compound & symmetry & method & net magnetization [μ_B/atom] \\
\hline
Li3Ni3O8Te & R-3m & r²SCAN & 0.33 \\